{"formula": "heavily tin-doped 3C-SiC (F-43m, doping concentration 3.0×10²¹ cm⁻³, 6.25% C-site substitution)", "case": "periodic dopants in the neutral charge state, lattice vectors of the r2SCAN-relaxed undoped host, spin-orbit effects omitted", "xc": "r²SCAN", "remark": "not checked against measurements; the doped cell is a semimetal; the conduction band edge is ill-defined", "shift on doping of the lowest level into which the conduction band edge splits [eV]": -0.677, "spectral weight of the lowest level into which the conduction band edge splits [%]": 29, "shift on doping of the second-lowest level into which the conduction band edge splits [eV]": 0.193, "spectral weight of the second-lowest level into which the conduction band edge splits [%]": 64}
{"formula": "4H-SiC", "sg": "P63mc", "case": "B on C's site next to interstitial O, 4H polytype, charge +1, on the C site with 4 Si at 1.89 Å", "xc": "r²SCAN", "remark": "such values missed their lab check; the frozen core may make Si's shifts 10 to 20% too large", "initial-state Si 2p binding-energy shift from the perfect crystal (one atom 2.0 Å from the defect's centre) [eV]": 1.24, "initial-state Si 2p binding-energy shift from the perfect crystal (one atom 2.1 Å from the defect's centre) [eV]": 1.28, "initial-state Si 2p binding-energy shift from the perfect crystal (mean over 2 atoms 2.3 Å from the defect's centre) [eV]": -0.34, "initial-state Si 2p binding-energy shift from the perfect crystal (one atom 3.3 Å from the defect's centre) [eV]": 0.55, "initial-state Si 2p binding-energy shift from the perfect crystal (one atom 3.5 Å from the defect's centre) [eV]": 0.41, "initial-state Si 2p binding-energy shift from the perfect crystal (one atom 4.7 Å from the defect's centre) [eV]": 0.57}
{"formula": "amorphous In-Ga oxide (In:Ga = 1:2)", "case": "O atom (bonded to 1 In and 2 Ga at 1.85 to 2.07 Å) (the higher in coupling of 2 such), defect-free, quenched sample 1", "xc": "r²SCAN", "remark": "such values missed their lab check; a learned potential made the glass", "quadrupole coupling C_Q of ¹⁷O [MHz]": 6.53, "field-gradient asymmetry η": 0.28}
{"formula": "silica (SiO2)", "sg": "P3121, trigonal", "case": "α-quartz type, relaxed shear deformation along [2-1-10] on (01-11)", "xc": "PBEsol", "remark": "not checked against measurements; the indices depend on the axes' setting, which may be turned 180° about c from the usual one", "engineering shear strain at the peak stress [%]": 28}
{"formula": "a Si vacancy near the interface of SiO2 on the polar faces of 4H-SiC", "case": "6.4 Å into the 4H-SiC from interface 2, the C face, (000-1), of 4H-SiC against SiO2, at a site bonded to 4 C", "xc": "HSE06", "remark": "one site in one model; one charge is only metastable; this method missed its lab check", "vertical level above valence band of 4H-SiC (charge -3 to -4) [eV]": 3.59, "relaxation energy after the vertical transition (charge -3 to -4) [eV]": 0.42, "vertical level above valence band of 4H-SiC (charge -4 to -3) [eV]": 2.81, "relaxation energy after the vertical transition (charge -4 to -3) [eV]": 0.37, "mass-weighted displacement ΔQ between the charge states (-3/-4) [amu^½ Å]": 0.9}
{"formula": "gas-phase ion-pair formation e⁻ + SnMe2(tBu) → SnMe(tBu)⁺ + CH3⁻ + e⁻", "xc": "PBE0-D3(BJ)//ωB97X-D3(BJ)", "remark": "not checked against measurements", "thermochemical threshold energy at 0 K [eV]": 8.82}
{"formula": "H_i at the Σ5 (310)[001] STGB of CsCl-type RhAl", "case": "one impurity atom per 0.84 nm²", "xc": "PBEsol", "remark": "not checked against measurements", "Rice-Wang change in the work of separation per solute atom (negative if embrittling) (solute at its most stable site on either fracture surface) [eV]": -0.65}
{"formula": "decomposition of surface-bound C2H5 to surface-bound CH3 and CH2 on silicon-terminated tetragonal MoSi2(112)", "xc": "RPBE//rev-vdW-DF2", "activation barrier from the adsorbed reactant [eV]": 2.71}
{"formula": "formation of Si(CH3)2(OC(CH3)(CHC(CH3)(O)))* and CH3* from Si(CH3)3(OC(CH3)(CHC(CH3)(O)))* on the Ru(0001) slab", "xc": "rev-vdW-DF2", "remark": "this method missed its lab check", "activation barrier from the adsorbed reactant [eV]": 0.90, "energy of the transition state relative to the gas-phase reactant [eV]": -1.64}
{"formula": "underdense amorphous InGaZnO4 of density 5.24 g/cm³", "case": "Zn atom (bonded to 4 O; 4.00 Å from the defect) at an O vacancy (charge 0; the missing O was bonded to 1 In, 1 Ga and 1 Zn; nearest metals Zn at 1.6 Å, Ga at 1.8 Å, In at 2.5 Å, Zn at 2.6 Å and In at 3.1 Å)", "xc": "HSE06 on r2SCAN geometries", "remark": "such values missed their lab check; a learned potential made the glass; the sign means little, as η is near 1", "quadrupole coupling C_Q of ⁶⁷Zn [MHz]": -24.0}
{"formula": "fcc rhodium", "case": "migration of the Zr_Rh–V_Rh pair, path: the lowest for long-range travel", "xc": "PBEsol", "migration barrier [eV]": 2.05}
{"formula": "aqueous Ga(OH)2(H2O)-NHGa(OH)2(H2O) + OH⁻ reaction (Ga–N cleavage, GaN cluster model)", "case": "3 additional explicit water molecules, 1 M etchant, hydrolysis", "xc": "ωB97M-V/C-PCM//B3LYP-D4", "remark": "this method missed its lab check; the change with temperature is unreliable; the metal has fewer neighbors than in many solids, so may react far more easily than its film; the metal may hold too few waters; ωB97M-V's barriers on metals are below measured ones; forms with a further bridge, which can be much lower, were left out", "log10 of the Eyring rate per bond in s⁻¹ (80 °C, 1 mol/L of etchant)": 4.0}